Calculated properties

Formula; System; Theory; Remark; Shortest bond length Fe-O [Å]; Longest bond length Fe-O [Å]; Shortest bond length Fe-O (to the surface) [Å]; Longest bond length Fe-O (to the surface) [Å]; Height above the adsorbate-free surface's top heavy atom [Å]
(101) surface of α-cristobalite SiO₂ with a single-silanol density of 4.9 nm⁻²; "Fe atom (in CHFeO2; bonded to 2 O, and to 2 O of the surface) of the adsorbed product of the step O-Fe(C5H5)* + HCOOH → O-Fe(O2CH)* + CpH (earlier: FeCp2 binds at O-H and loses Cp as CpH), coverage = 0.61/nm2"; r2SCAN+rVV10; the product may have lower forms; 2.02; 2.19; 1.82; 2.13; 0.8